When HCOOH on O-precovered Ir(111) (quarter monolayer, fcc hollows, 2×2 periodicity) (molecularly adsorbed at 0.98 per nm²) is calculated with rev-vdW-DF2, the d_min(O_ads-Ir_surf) is 2.16 Å.